DFT results

| formula | space group | functional | E_form [eV/atom] |
|---|---|---|---|
| In2 La1 Sr1 | P4/mmm | r²SCAN | -0.58 |
| F4 In2 Mg1 | C2/c | r²SCAN | -2.65 |
| In1 Ru1 Y3 | Fmmm | r²SCAN | -0.45 |
| Er3 P6 Pd20 | Fm-3m | r²SCAN | -0.78 |
| Ti8GeBi2 | C2/m | r²SCAN | -0.24 |
| Nb2 Pd1 Ti1 | F-43m | r²SCAN | -0.17 |
| At2 Gd2 Si1 | P-3m1 | r2SCAN+rVV10 | -1.14 |
| Ca1 F6 W1 | R-3 | r2SCAN+U | -3.29 |
| Ba2 Ni1 Pd1 | R3m | r2SCAN+rVV10 | -0.23 |
| Ce2NiBi4 | P-4m2 | r2SCAN+rVV10 | -0.68 |
| Ag1 As1 Ba1 | P-6m2 | r2SCAN+rVV10 | -0.94 |
| Br7 Mn1 Rb3 | P4/mbm | r2SCAN+U+rVV10 | -1.39 |
| SrDySi4N7 | P63mc | r²SCAN | -1.47 |
| Ir1 Mn1 Zr2 | P4/mmm | r²SCAN | -0.48 |
| P3 Sc1 Sr3 | P21/c | r2SCAN+rVV10 | -1.38 |
| Ba1 H6 N2 S2 | P-1 | r2SCAN+rVV10 | -0.72 |